SnWMoS6, neutral S vacancy (next to 1 Mo and 2 Sn) in a sheet, 27-atom cell; vdW-DF2 (remark: doubtful: the moment doesn't fit the electron count, so bands are partly filled on this k-mesh); M_tot per cell: 1.5 μB; largest atomic spin magnetic moment: 0.731 μB